1. AgGaP2S6 (C2): r2SCAN+rVV10 shear modulus 18.7 GPa, modulus of elasticity 47.5 GPa, Poisson's ratio 0.27, ρ_calc 3.49 g/cm3, bulk modulus B 27.4 GPa, Ranganathan–Ostoja-Starzewski anisotropy index 4.8
2. monoclinic TcKCsO4 (No. 11): DFT (r2SCAN) effective mass of electrons 5.70 m₀
3. orthorhombic Zn4Pt4Sc3 (No. 71): DFT (r2SCAN) n(Sc 3d) per atom summed over filled states 1.8, Sc 3d-band center vs. EF (occupied states) -2.57 eV, n(Pt 5d) per atom summed over filled states 9.2, Pt 5d-band center vs. EF (occupied states) -3.55 eV, n(Zn 3d) per atom summed over filled states 10, Zn 3d-band center vs. EF (occupied states) -7.40 eV
4. monoclinic AlZn3Sr2 (No. 8): DFT (r2SCAN) reflectance at 450 nm 54 %, reflectance at 550 nm 65 %, reflectance at 633 nm 65 %, reflectance at 650 nm 64 %